Calculated properties

| Compound | Symmetry | Case | Theory | ħω_p (Drude) [eV] |
|---|---|---|---|---|
| SrMgIn8 | P4/m, No. 83 | - | r2SCAN, from the optical spectrum | 5.70 |
| Ca2PtAuAs2 | P-6m2 | wavelength: 633, thickness: 10 | r2SCAN+rVV10, from the optical spectrum | 4.01 |